| compound | system | functional | remark | result |
|---|---|---|---|---|
| wurtzite AlN co-doped with Mg (8.33% of cation sites) and Zr (8.33% of cation sites) | film orientation (0001), +2% biaxial strain, Al40Mg4Zr4N48 simulation cell, one quasi-random structure | r2SCAN+rVV10 | - | ECN(Al) 4.0; mean bond length at Al sites 1.913 Å; ECN(Mg) 4.0; mean bond length at Mg sites 2.079 Å; ECN(Zr) 4.1; mean bond length at Zr sites 2.075 Å |
| monoclinic hafnium oxide | interstitial W, spin-1/2 center with charge -3 and roughly C1 symmetry | r2SCAN on HSE06 geometries | this charge is never the stable one | net spin magnetization summed over all Hf sites 0.22 electrons; net spin magnetization summed over all O sites 0.33 electrons; net spin magnetization summed over all W sites 0.45 electrons |